With DFT-r2SCAN, we obtain for Ni migration along the Σ5 (310)[001] symmetric tilt grain boundary in fcc Cu (remark: this method missed its lab check) an E$_m$ of the substitutional Ni–Cu vacancy pair along [001] of 0.77 eV, an E$_m$ of the substitutional Ni–Cu vacancy pair along [1$\bar{3}$0] of 0.90 eV, a migration activation energy E$_m$ of interstitial(cy) Ni parallel to [001] of 0.46 eV and a migration activation energy E$_m$ of interstitial(cy) Ni parallel to [1$\bar{3}$0] of 0.86 eV.